Calculated properties

Q: What does PBEsol give for Mg3Zn2S3Se2 (No. 160)?
A: The formation energy is -1.11 eV atom⁻¹.

Task: estimate the GFN1-xTB (tight binding) result for ordered Ga0.5Al0.5P (No. 160).
Answer: B0 69 GPa